{"compound": "Rb2PtSe2", "space_group": "Immm", "system": "+3.6% biaxial strain in the (100) plane", "method": "SOGGA", "remark": "without LO-TO splitting", "highest optical phonon frequency at Γ [1/cm]": 223}
{"compound": "In3GaN2SbAs", "space_group": "Cm", "method": "LDA", "remark": "doubtful: it includes the strain energy of another functional's geometry", "ΔE_f [eV atom⁻¹]": -0.05}
{"compound": "ordered LiLuS0.5Te1.5", "space_group": "C2", "method": "r2SCAN", "density [g/cm³]": 4.962, "mean nearest-neighbour distance [Å]": 2.637, "lattice parameter along the a axis [Å]": 14.22, "length of lattice vector b [Å]": 6.380, "cell length c [Å]": 6.413, "β (conventional cell) [degrees]": 116.4}
{"compound": "Ti2CoH2", "space_group": "I4/mmm", "method": "MS-PBEl", "net magnetization [μ_B/atom]": 0.20}
{"compound": "ordered PdIn0.5Al0.5", "space_group": "P4/mmm", "method": "MACE-MPA-0 (machine-learned potential)", "compression modulus [GPa]": 120}
{"compound": "SnPt3S8", "space_group": "C2/m", "system": "cell parameters taken from SnPt3Se8", "method": "LDA", "calculated lowest direct bandgap [eV]": 0.906}
{"compound": "Cd3Se2Te", "space_group": "I-4m2", "method": "vdW-DF-C09", "electron band mass [m0]": 0.05}
{"compound": "ordered AlTe0.75S0.25", "space_group": "Cm", "method": "HSE06+D3(BJ)", "remark": "doubtful", "electron band mass [m0]": 0.38}
{"compound": "ordered MgS0.5Te0.5", "space_group": "I-42d", "system": "pressurized to 1 GPa", "method": "r2SCAN", "remark": "without LO-TO splitting", "highest optical phonon frequency at Γ [1/cm]": 344}
{"compound": "YPd2Al", "space_group": "R-3m", "method": "optB88-vdW", "atomic volume [Å^3/atom]": 19.0}
{"compound": "IrCuMg4", "space_group": "P4/mmm", "method": "r2SCAN+rVV10", "DOS near E_F (about ±0.2 eV) [states/eV per atom]": 0.326}
{"compound": "RbMoSeO6", "space_group": "P312", "method": "r2SCAN", "atomic volume [Å^3/atom]": 15.8}
{"compound": "Sr3MgAg2", "space_group": "P4/mmm", "method": "HSE06", "ΔE_f [eV atom⁻¹]": -0.15}
{"compound": "ordered Rb2S0.5Se0.5", "space_group": "P4/mmm", "system": "under biaxial strain of +1% in the (001) plane, other dimensions fixed", "method": "vdW-DF-cx", "remark": "without LO-TO splitting", "highest optical phonon frequency at Γ [1/cm]": 162}
{"compound": "Ba2CrTaSO5", "space_group": "I4mm", "method": "AM05", "remark": "not the ground state", "largest local magnetic moment (spin contribution) [μB]": 2.777}
{"compound": "ordered Si0.25Ge0.75SSe", "space_group": "P1", "method": "HSE06", "maximum phonon frequency at Γ (simulation cell) [1/cm]": 521.4, "E_mix (ref. GeSSe and SiSSe, both Cc) [meV/atom]": -1.608}
{"compound": "Nb2SnS2Se4", "space_group": "P3m1", "method": "r2SCAN+D3(BJ)", "min. optical phonon freq. at Γ (imag. as negative) [1/cm]": 22.88}
{"compound": "Sb2O2Te", "space_group": "I4/mmm", "method": "r2SCAN+D3(BJ)-ATM", "ΔE_f [eV atom⁻¹]": -0.80}
{"compound": "Mn2OSe", "space_group": "I-42d", "system": "on the lattice of Zn2OSe", "method": "r2SCAN", "min. optical phonon freq. at Γ (imag. as negative) [1/cm]": 31.30}
{"compound": "Mo4WRu", "space_group": "P4/mmm", "method": "PBEsol", "DOS near E_F (about ±0.2 eV) [states/eV per atom]": 0.986, "isotropic shear modulus μ (Hill approximation) [GPa]": 112.3, "polycrystalline Young's modulus (Hill) [GPa]": 298.5, "C11 [GPa]": 436.8, "C12 [GPa]": 218.5, "C13 [GPa]": 222.6}
{"compound": "Bi4Sb2S3", "space_group": "P-3m1", "method": "PET-MAD-S 1.6+D3(BJ) (machine-learned potential)", "min. optical phonon freq. at Γ (imag. as negative) [1/cm]": 17.87}
{"compound": "Cs2NaLiMn2Te4", "space_group": "C222", "method": "PBEsol+DMFT", "remark": "not the ground state", "calculated band gap E_g [eV]": 2.56}
{"compound": "Ga3BP4", "space_group": "R3m", "method": "HSE06", "calculated lowest direct bandgap [eV]": 1.579}
{"compound": "GeSbTe3", "space_group": "R3m", "system": "under uniaxial strain of -2.4% in the [1-100] direction", "method": "HSE06", "DOS near E_F (about ±0.2 eV) [states/eV per atom]": 0.464}
{"compound": "Li2ZnGeTe4", "space_group": "I-4", "method": "PBEsol", "Debye temperature derived from elastic moduli [K]": 169.2}
{"compound": "Mg2Pt4Pd2B", "space_group": "I4/mmm", "method": "PET-OMAD-S (machine-learned potential)", "C44 [GPa]": 51.43, "polycrystalline Poisson's ratio ν (Hill average)": 0.347, "isotropic aggregate V_P [km s⁻¹]": 4.287, "transverse elastic wave velocity in the polycrystal [km s⁻¹]": 2.074, "Debye temperature derived from elastic moduli [K]": 285.1}
{"compound": "B19 MoPt", "system": "+1.2% [010]/[001] shear strain", "method": "MEAM (force field)", "min. optical phonon freq. at Γ (imag. as negative) [1/cm]": 79.51}
{"compound": "TaWRu4Ag2", "space_group": "C2/m", "method": "PBEsol", "calculated band gap E_g [eV]": 0.00}
{"compound": "LiTlS", "space_group": "P3m1", "method": "r2SCAN", "remark": "without LO-TO splitting", "highest optical phonon frequency at Γ [1/cm]": 373}
{"compound": "ordered Cd0.75Hg0.25S0.25Te0.75", "space_group": "P3m1", "method": "HISS+SOC", "calculated band gap E_g [eV]": 0.64}
{"compound": "La2NiGe3", "space_group": "Pmm2", "method": "PBEsol", "min. optical phonon freq. at Γ (imag. as negative) [1/cm]": 39.01, "electron-phonon interaction constant lambda": 0.355, "average distance an electron travels between collisions at room temperature [nm]": 4.971}
{"compound": "AuPbBi", "space_group": "P3m1", "method": "PET-OMat-S (machine-learned potential)", "compression modulus [GPa]": 28}